Calculated properties

| crystal | symmetry | system | functional | result |
|---|---|---|---|---|
| Pd2AuIn | Pmma | 197Au Mössbauer spectrum | r2SCAN | quadrupole splitting (Au) -0.57 mm/s; field gradient Vzz (Au) -4.72 ×10²¹ V/m²; field gradient's asymmetry (Au) 0.94 |
| ZnIr2Rh3 | P4/mmm | 193Ir Mössbauer spectrum | r2SCAN | quadrupole splitting (Ir) -0.17 mm/s; field gradient Vzz (Ir) -1.13 ×10²¹ V/m²; field gradient's asymmetry (Ir) 0.00 |